* bixbyite In2O3 (space group Ia-3), F on O's site next to Mg on In's site, charge 0, on the In site with 6 O at 2.18 Å, atom: O with 1 Mg at 2.06 Å and 3 In at 2.11 to 2.21 Å, 2.1 Å from the defect: HSE06 ΔSCF on r2SCAN geometries (remark: such values missed their lab check) core-level O 1s binding-energy shift (relative to the perfect crystal) -0.37 eV
* amorphous ternary oxide containing indium and zinc in a mole ratio of 1 to 3, O atom (neighbours Zn at 2.02 Å (which has 4 O), Zn at 2.04 Å (4 O), Zn at 2.05 Å (4 O), In at 2.20 Å (5 O); 2.07 Å from the defect) at an O vacancy (charge +2; the missing O was bonded to 1 In and 3 Zn; nearest metals Zn at 1.9 Å, In at 2.6 Å, Zn at 2.7 Å, Zn at 2.7 Å and Zn at 3.1 Å): r2SCAN ΔSCF (remark: not checked against measurements; a learned potential made the glass; without the cell's charged background, about 0.2 eV higher per unit of positive charge) core-level O 1s binding-energy shift (relative to its element's mean in the defect-free film) 0.57 eV
* hydroxylated monoclinic HfO2(-111), with 2.3 terminal OH and 2.3 bridging OH per nm², O atom (in C3H9HfNO; bonded to H and Hf, and to Hf of the surface) of the adsorbed product of the step (O)2Hf(NEtMe)2* + H2O → (O)2Hf(NEtMe)(OH)* + HNEtMe (earlier: Hf(NEtMe)4 binds at O-H and loses NEtMe as HNEtMe, then the grafted group loses NEtMe as HNEtMe to another O-H), coverage 0.76 per nm²: PBEsol ΔSCF on r2SCAN+rVV10 geometries (remark: not checked against measurements; the product may have lower forms) core-level O 1s binding-energy shift (relative to O bonded to 2 H in gaseous H2O) -3.27 eV
* Si₄O₅N₂-on-silicon system with (001) substrate orientation, O atom (bonded to 2 Si at 1.62 to 1.66 Å with an angle of 121°; 3.3 Å from the defect's centre; 1.8 Å into the Si from the interface) at a Si dangling bond (backed by three Si, a model of the Pb1 centre) (charge +1; 1.4 Å into the Si from the interface) in a stack: PBEsol ΔSCF on HSE06 geometries (remark: atoms' shifts narrowly missed their lab check; one small model of the interface; includes this model's interface dipole) core-level O 1s binding-energy shift (relative to the mean line inside the amorphous Si4O5N2 without the defect) -1.01 eV, initial-state part of the O 1s shift (relative to the mean line inside the amorphous Si4O5N2 without the defect) 0.22 eV, final-state (screening) part of the O 1s shift (relative to the mean line inside the amorphous Si4O5N2 without the defect) -1.23 eV
* amorphous Al2O3 between Mo(110) electrodes with 6.2 more O per nm², O atom (bonded to 3 Al at 1.76 to 2.03 Å; 2.7 Å from the defect's centre; 5.3 Å into the amorphous Al2O3 from the electrode's outer plane) at interstitial O (3.5 Å into the amorphous Al2O3 from the electrode's outer plane) in a stack: r2SCAN ΔSCF (remark: atoms' shifts narrowly missed their lab check; one small model of the interface; the stack has a lower, rebuilt form; includes a wider rearrangement of the stack; the shift's zero is unsure by a few tenths of an eV) core-level O 1s binding-energy shift (relative to the mean line 3 to 5.5 Å from the metal in the amorphous Al2O3 without the defect) -0.32 eV
* amorphous HfO2 on amorphous InGaZnO4, O atom (bonded to 1 Ga at 1.81 Å, 1 Zn at 1.98 Å and 1 In at 2.11 Å; 6.5 Å into the amorphous InGaZnO4 from the interface) in a stack: HSE06 ΔSCF (remark: atoms' shifts narrowly missed their lab check; one small model of the interface) core-level O 1s binding-energy shift (relative to the mean line inside the amorphous InGaZnO4) 0.18 eV
* HfO2/SiO2 on Si(001), mean line of the regular O atoms inside the amorphous HfO2 in a stack: HSE06 ΔSCF (remark: one small model of the interface; includes this model's interface dipole) core-level O 1s binding-energy shift (relative to the mean line inside the amorphous SiO2 on the channel's upper face) -1.33 eV
* amorphous ternary oxide containing indium and gallium in a mole ratio of 1 to 1, O atom (of a hydroxyl; neighbours Ga at 1.88 Å (which has 4 O), Ga at 2.12 Å (5 O), In at 2.39 Å (6 O); H at 0.999 Å; 1.0 Å from the defect) at interstitial H (charge +1; as a hydroxyl; nearest metals Ga at 2.3 Å, Ga at 2.3 Å, Ga at 2.5 Å, Ga at 2.9 Å and In at 3.2 Å): r2SCAN ΔSCF (remark: a learned potential made the glass; without the cell's charged background, about 0.2 eV higher per unit of positive charge) core-level O 1s binding-energy shift (relative to its element's mean in the defect-free film) 1.42 eV
* amorphous In-Ga-Zn oxide (In:Ga:Zn = 5:1:6), O atom (neighbours Zn at 1.87 Å (which has 4 O), Zn at 1.87 Å (4 O), Zn at 1.93 Å (4 O)), defect-free, quenched sample 3: LAK ΔSCF on r2SCAN geometries (remark: not checked against measurements; a learned potential made the glass) core-level O 1s binding-energy shift (relative to its element's mean in the defect-free film) -0.67 eV
* amorphous In-Ga-Zn oxide (In:Ga:Zn = 2:2:1), O atom (of those within 4 Å) whose 1s level changes most at interstitial H (charge -1): r2SCAN ΔSCF (remark: not checked against measurements; a learned potential made the glass; without the cell's charged background, about 0.2 eV higher per unit of positive charge; some sites aren't minima in HSE06; some sites include a lasting rearrangement of the glass; most sites probably have a lower form) core-level O 1s binding-energy shift (relative to its element's mean in the defect-free film, mean over 32 sites) -0.37 eV, core-level O 1s binding-energy shift (relative to its element's mean in the defect-free film, lowest of 32 sites) -1.00 eV, core-level O 1s binding-energy shift (relative to its element's mean in the defect-free film, highest of 32 sites) 0.81 eV, core-level O 1s binding-energy shift (relative to its element's mean in the defect-free film, mean over the 3 sites where it's bonded to 2 In and 1 Ga) -0.57 eV, core-level O 1s binding-energy shift (relative to its element's mean in the defect-free film, mean over the 3 sites where it's bonded to 3 In) -0.61 eV, core-level O 1s binding-energy shift (relative to its element's mean in the defect-free film, mean over the 3 sites where it's bonded to 3 In and 1 Ga) -0.22 eV
* amorphous HfO₂/amorphous SiO₂ heterostructure, O atom (bonded to 3 Hf at 2.04 to 2.09 Å; 2.2 Å from the defect's centre; 5.2 Å into the amorphous HfO2 from the interface) at an O vacancy (charge +1; spin moment 1 μB; 5.5 Å into the amorphous HfO2 from the interface) in a stack: HSE06 ΔSCF (remark: atoms' shifts narrowly missed their lab check; one small model of the interface; the mean of any spin-split line) core-level O 1s binding-energy shift (relative to the same atom without the defect) 0.36 eV
* amorphous ternary oxide containing indium and gallium in a mole ratio of 3 to 1, O atom (neighbours In at 2.13 Å (which has 6 O), In at 2.16 Å (6 O), In at 2.16 Å (6 O), In at 2.18 Å (6 O)), non-defective cell, melt-quench realization 1: HSE06 ΔSCF on r2SCAN geometries (remark: not checked against measurements; a learned potential made the glass) core-level O 1s binding-energy shift (relative to its element's mean in the defect-free film) 0.27 eV
* (001) silicon with Al₂O₃ over an interlayer of SiO₂, O atom (bonded to 4 Al at 1.77 to 2.02 Å; 2.7 Å into the amorphous Al2O3 from the SiO2/Al2O3 interface nearest the channel's lower face) in a stack: PBEsol ΔSCF on HSE06 geometries (remark: atoms' shifts narrowly missed their lab check; one small model of the interface; includes this model's interface dipole) core-level O 1s binding-energy shift (relative to the mean line inside the amorphous SiO2 on the channel's upper face) -0.28 eV, initial-state part of the O 1s shift (relative to the mean line inside the amorphous SiO2 on the channel's upper face) -0.09 eV, final-state (screening) part of the O 1s shift (relative to the mean line inside the amorphous SiO2 on the channel's upper face) -0.19 eV
* 4H-CSi, O–O complex (O_C–O_C), 4H polytype, charge 0, on the C site with 4 Si at 1.88 to 1.90 Å, atom: O with 2 Si at 1.67 to 1.72 Å, part of the defect: HSE06 ΔSCF on r2SCAN geometries (remark: such values missed their lab check) core-level O 1s binding-energy shift (relative to O on C's site at charge +2) -3.03 eV
* hydroxylated α-Al2O3(0001), with 15.3 bridging OH per nm², O atom (in CH3O3S; bonded to S; accepting 2 H bonds from O; one of 2 alike) of the adsorbed product of the step OH* + MeSO3H → O3SMe* + H2O, coverage 0.73 per nm²: r2SCAN ΔSCF on r2SCAN+rVV10 geometries (remark: not checked against measurements; the product may have lower forms) core-level O 1s binding-energy shift (relative to O bonded to S in gaseous MeSO3H) -2.13 eV, initial-state part of the O 1s shift (relative to O bonded to S in gaseous MeSO3H) -0.92 eV, final-state (screening) part of the O 1s shift (relative to O bonded to S in gaseous MeSO3H) -1.21 eV
* amorphous SiO₂ with 4.1 Si-CH₃ groups/nm², O atom (in C3H6O; bonded to C, and to Si of the surface) of reacted acetone (turned into C4H9O (with CH3 from the slab, on Si)), coverage 0.69 × 10¹⁴ cm⁻²: r2SCAN ΔSCF on r2SCAN+rVV10 geometries (remark: not checked against measurements; one small patch, and a learned potential made the glass; other products may be lower) core-level O 1s binding-energy shift (relative to O bonded to C in gaseous acetone) -0.78 eV, initial-state part of the O 1s shift (relative to O bonded to C in gaseous acetone) 0.28 eV, final-state (screening) part of the O 1s shift (relative to O bonded to C in gaseous acetone) -1.06 eV
* bare Si(100) p(2×2) surface with tilted dimers, O atom (in Cl2MoO; bonded to Mo, and to Si of the surface) of reacted MoOCl4 (split into Cl2MoO (on Si) and 2 × Cl (on Si)), coverage 0.85 × 10¹⁴ cm⁻²: PBEsol ΔSCF on r2SCAN+rVV10 geometries (remark: not checked against measurements; other products may be lower; less sure, as electrons probably drifted into a level that the hole pulls down) core-level O 1s binding-energy shift (relative to O bonded to Mo in gaseous MoOCl4) -2.66 eV
* amorphous In-Ga-Zn oxide (In:Ga:Zn = 3:1:2), O atom (neighbours Zn at 1.97 Å (which has 4 O), Zn at 2.02 Å (4 O), In at 2.08 Å (5 O), Zn at 2.10 Å (5 O); 2.47 Å from the defect) at an O vacancy (charge +2; the missing O was bonded to 2 In and 2 Zn; nearest metals Zn at 2.1 Å, In at 2.4 Å, In at 2.5 Å, Zn at 2.5 Å and In at 3.2 Å): r2SCAN ΔSCF (remark: not checked against measurements; a learned potential made the glass; without the cell's charged background, about 0.2 eV higher per unit of positive charge) core-level O 1s binding-energy shift (relative to its element's mean in the defect-free film) 0.44 eV
* InGaZnO₄ in a low-density amorphous state at 5.24 g/cm³, O atom (neighbours Ga at 1.82 Å (which has 3 O), Ga at 1.94 Å (5 O), In at 2.08 Å (6 O); 2.68 Å from the defect) at interstitial H (charge -1; as H on metal; nearest metals Ga at 1.6 Å, Zn at 1.7 Å, In at 3.3 Å, Ga at 3.4 Å and In at 3.4 Å): HSE06 ΔSCF on r2SCAN geometries (remark: not checked against measurements; a learned potential made the glass; usually not the lowest form at this charge; without the cell's charged background, about 0.2 eV higher per unit of positive charge) core-level O 1s binding-energy shift (relative to its element's mean in the defect-free film) -0.40 eV
* Ir(111)-(2×2) with 0.25 ML of O in fcc sites, O atom (bonded to H and C, and to Ir of the surface; donating an H bond to O) of intact adsorbed EtOH, coverage 0.98 × 10¹⁴ cm⁻²: r2SCAN ΔSCF on r2SCAN+rVV10 geometries (remark: not checked against measurements) core-level O 1s binding-energy shift (relative to O bonded to H and C in gaseous EtOH, after adding the adsorbate-free surface's work function) -0.38 eV, initial-state part of the O 1s shift (relative to O bonded to H and C in gaseous EtOH, after adding the adsorbate-free surface's work function) 2.86 eV, final-state (screening) part of the O 1s shift (relative to O bonded to H and C in gaseous EtOH, after adding the adsorbate-free surface's work function) -3.24 eV
* amorphous SiO₂/amorphous InGaZnO₄ heterostructure, O atom (bonded to 1 Si at 1.63 Å and 2 In at 2.21 to 2.31 Å; 0.5 Å into the amorphous InGaZnO4 from the interface) in a stack: PBEsol ΔSCF on HSE06 geometries (remark: atoms' shifts narrowly missed their lab check; one small model of the interface) core-level O 1s binding-energy shift (relative to the mean line inside the amorphous InGaZnO4) 0.27 eV, initial-state part of the O 1s shift (relative to the mean line inside the amorphous InGaZnO4) -0.40 eV, final-state (screening) part of the O 1s shift (relative to the mean line inside the amorphous InGaZnO4) 0.67 eV
* β-Ga₂O₃(-201) capped with amorphous SiO₂, O atom (bonded to 3 Ga at 1.85 to 1.95 Å; 6.0 Å into the β-Ga2O3 from the interface) in a stack: r2SCAN ΔSCF on HSE06 geometries (remark: atoms' shifts narrowly missed their lab check; one small model of the interface) core-level O 1s binding-energy shift (relative to the mean line inside the β-Ga2O3) -0.25 eV
* In-Ga-Zn oxide (amorphous, 3:1:1 metal atomic ratio), O atom (neighbours In at 2.12 Å (which has 6 O), In at 2.19 Å (5 O), In at 2.20 Å (6 O), In at 2.25 Å (6 O)), non-defective cell, melt-quench realization 3: HSE06 ΔSCF on r2SCAN geometries (remark: not checked against measurements; a learned potential made the glass) core-level O 1s binding-energy shift (relative to its element's mean in the defect-free film) -0.02 eV
* amorphous Al2O3 on β-Ga2O3(-201), O atom (bonded to 3 Al at 1.80 to 1.82 Å; 5.7 Å into the amorphous Al2O3 from the interface) in a stack: PBEsol ΔSCF on HSE06 geometries (remark: atoms' shifts narrowly missed their lab check; one small model of the interface; the glass has partly ordered; includes this model's interface dipole) core-level O 1s binding-energy shift (relative to the mean line inside the β-Ga2O3) 0.63 eV, initial-state part of the O 1s shift (relative to the mean line inside the β-Ga2O3) -0.39 eV, final-state (screening) part of the O 1s shift (relative to the mean line inside the β-Ga2O3) 1.02 eV